DFT results

## Ni7AlAs2 [I4/mmm], (114) surface, no spin
DFT (r2SCAN) results
surface formation energy: 1.64 J/m^2